Calculated properties

V5Ti4 (I4/mmm, no. 139) by DFT (r2SCAN) => density 5.501 g/cm^3, avg. NN distance rNN 2.588 Å, lattice parameter along the a axis 9.400 Å, c lattice constant 3.048 Å, average Ti-site bond length (14 nearest neighbors) 2.894 Å